| formula | symmetry | system | theory | remark | result |
|---|---|---|---|---|---|
| polar o-phase (Pca21) HfO2 (001) film with 6 layers of metal ions and vacuum on both sides | - | bulk polarization along c, 1×2 supercell, OH⁻ on the positive termination and H⁺ on the negative one, each at a coverage of 1 per 52 Å² cell | HSE06 on r2SCAN+rVV10 geometries | this method missed its lab check; sensitive to the arrangement of H; the k-mesh can miss a band edge | ionization energy from the bulk VBM at the positive polar surface 8.97 eV; depth of the bulk valence band maximum below the vacuum level of the negative polar face 8.17 eV |
| surface reaction COH_ads → OH_ads + C_ads at the Al/Ir-terminated (110) surface of IrAl | - | - | rev-vdW-DF2 | not checked against measurements | ΔE_rxn (species adsorbed separately) 0.41 eV |
| amorphous Ga2O3 | - | O atom (bonded to 3 Ga; 3.22 Å from the defect) at an O vacancy holding one H (charge -1; as H on metal; the missing O was bonded to 3 Ga; nearest metals Ga at 1.6 Å, Ga at 1.6 Å, Ga at 2.1 Å, Ga at 3.3 Å and Ga at 3.4 Å) | HSE06 on r2SCAN geometries | such values missed their lab check; a learned potential made the glass; metals trap two of the electrons, and in HSE06 such forms are almost never as stable as charge +1 | NQCC C_Q for ¹⁷O 5.52 MHz |
| gas-phase reaction MnCp(CO)2(NMe3) → MnCp(CO)2 + NMe3 | - | - | ωB97M(2)//PBE0-D3(BJ) | this method missed its lab check; far from the other functionals; a ground state's spin is unsure | BDE at 298 K 207.3 kJ/mol |
| clean copper (111) surface | - | reaction AlHMe2 → AlHMe* + Me* (AlHMe2 = hydridodimethylaluminium), simulation cell cross-section 0.88 nm² | optB88-vdW//r2SCAN+rVV10 | not checked against measurements | ΔE_rxn (separated reactants → adsorbed products) -0.90 eV |
| low-density amorphous InGaZnO4 (5.53 g/cm³) | - | O atom (bonded to 2 In and 1 Ga; 2.54 Å from the defect) at an O vacancy holding one H (charge +1; as H on metal; the missing O was bonded to 1 In, 1 Ga and 1 Zn; nearest metals Ga at 1.7 Å, Zn at 2.0 Å, In at 2.3 Å, Ga at 2.8 Å and Ga at 3.3 Å) | r2SCAN meta-GGA | not checked against measurements; a learned potential made the glass; includes a lasting rearrangement of the glass; without the cell's charged background, about 0.2 eV higher per unit of positive charge; with the core hole its sign may differ | O 1s binding energy shift in the initial-state approximation, relative to the O mean in the pristine film 0.96 eV; initial-state O 1s core-level binding energy shift relative to the same atom in the defect-free structure 0.46 eV |
| gas-phase reaction TiCp2F2 → TiCp2F + F | - | - | PBE0-D3(BJ) | - | BDE at 298 K 440.2 kJ/mol; entropy of reaction, ΔS_rxn (T = 298 K, P = 1 bar) 154 J/(mol K) |
| HF adsorbed on GaAs(100)-(2×2), ending in As-S pairs | - | molecularly adsorbed at 0.78 per nm² | r2SCAN+rVV10 | - | closest H···S hydrogen-bonding contact, adsorbate F-H as donor 2.16 Å; largest Δd(F-H) on adsorption 0.022 Å |
| Y-doped tetragonal (P42/nmc) HfO2 with Y on 6.25% of cation sites and compensating vacancies on 1.56% of O sites | - | εxx = εyy = -2% referred to the polar phase's (001) plane, this phase's own lowest-energy orientation, one SQS realization, Hf30Y2O63 | r2SCAN+rVV10 | not checked against measurements | average high-frequency dielectric constant ε∞ 4.73 |
| InGaZnO4 (R3m) with Nb on 11.1% of the In sites (1.4×10²¹ cm⁻³) | - | crystal with Ga and Zn in separate layers, periodic array of neutral dopants, at the undoped r2SCAN lattice, site symmetry m, no spin-orbit coupling | r2SCAN meta-GGA | not checked against measurements; another form is close in energy, and other methods may prefer it | penetration of the Fermi level into the conduction band of the impurity-free host with as many electrons in a uniform positive background 1.344 eV |
| single-silanol-terminated (101) surface of α-cristobalite SiO2 with a hydroxyl density of 4.9 nm⁻² | - | etch step (*O)3ZrF + HCl(g) → (*O)2ZrClF···*OH (HCl adding across the Zr-O back bond; Zr in place of the reacting Si atom), supercell cross-section 1.63 nm² | transition-state theory on HSE06-D3(BJ)//r2SCAN+rVV10 with a CCSD(T) cluster correction | r2SCAN+rVV10 missed its lab check on barriers | common logarithm of the rate in s⁻¹ per empty site for crossing the barrier from the gas at 1 Torr and 25 °C 4.3; common logarithm of the rate in s⁻¹ per empty site for crossing the barrier from the gas at 1 Torr and 250 °C 3.5; common logarithm of the rate in s⁻¹ per empty site for crossing the barrier from the gas at 1 Torr and 600 °C 3.2 |
| wurtzite beryllia | P63mc, No. 186 | interstitial hydrogen atom, in the q = +1 charge state | r2SCAN meta-GGA | - | O Bader charge (one atom, 3.5 Å from the defect center) -1.74 e; Be Bader charge (one atom, 3.6 Å from the defect center) 1.72 e; Be Bader charge (one atom, 5.3 Å from the defect center) 1.73 e |